Calculated properties

* baddeleyite-type hafnium oxide, Ti(Hf)-In(Hf) pair, charge 0, spin 1/2, about C1 symmetry, nucleus: O with 3 Hf at 2.14 to 2.22 Å and 1 Ti at 2.27 Å, 2.85 Å from the atom with the most spin: r2SCAN on HSE06 geometries (remark: a lower, rearranged state exists) quadrupole coupling eQVzz/h of ¹⁷O -1.54 MHz, net spin on the atom (in its Voronoi cell) 0.019 electrons
* monoclinic zirconia [P2₁/c], Ti(Zr)-Hf(Zr) pair, charge -2, spin 1, about C1 symmetry, nucleus: O with 2 Zr at 1.98 to 2.08 Å and 1 Ti at 2.15 Å, 2.15 Å from the atom with the most spin: r2SCAN on HSE06 geometries quadrupole coupling eQVzz/h of ¹⁷O 0.30 MHz, net spin on the atom (in its Voronoi cell) 0.016 electrons
* sapphire (alumina), Ge(Al)-Ca(Al) pair, charge -1, spin 1/2, about C3 symmetry, nucleus: O with 3 Al at 1.82 to 1.94 Å and 1 Ge at 2.05 Å, 2.05 Å from the atom with the most spin, mean of 3 alike: r2SCAN on HSE06 geometries (remark: this charge is never the stable one) quadrupole coupling eQVzz/h of ¹⁷O 2.35 MHz, net spin on the atom (in its Voronoi cell) 0.117 electrons
* HZO [Pc], Rh(Hf) center, polar orthorhombic phase, Hf and Zr in alternate (001) planes, charge 0, spin 1/2, about C1 symmetry, nucleus: O with 1 Hf at 2.02 Å and 2 Zr at 2.02 to 2.13 Å, 2.81 Å from the atom with the most spin: r2SCAN on HSE06 geometries (remark: the sign means little, as η is near 1) quadrupole coupling eQVzz/h of ¹⁷O 0.78 MHz